DFT results

Within r²SCAN, a HfMgPdZr(101) slab (P4mm, #99) (top layer Pd, then Mg and, on the other side, top layer Hf, then Zr) is found to have a mean surface excess energy per unit area of 1.81 J/m2 and a mean tensile surface stress averaged over in-plane directions of 1.4 N/m.